At the rev-vdW-DF2 level, SiHCl adsorbed on Cu(111) shows a shortest Si–Cu bond length between adsorbate and surface of 2.30 angstrom, an adsorbate Si–H bond length of 1.50 angstrom and an adsorbate Si–Cl bond length of 2.10 angstrom. At the PBEsol level, the band of the bend of NH bonded to two Si (mixed with the wag of NH2 bonded to Si; the lower in wavenumber of 2 such; one mode per cell) at the reacting site after the step N-H* + MoCl5 → N-MoCl4* + HCl on (0001) face of beta-Si<sub>3</sub>N<sub>4</sub> carrying 6.0 NH<sub>2</sub> sites and 6.0 NH sites per nm² (in-plane cell area of 1.5 nm²) (remark: not checked against measurements; the product may have lower forms; less sure, as it couples to atoms that were held) shows an out-of-plane IR intensity per cell of 2.1 km/mol.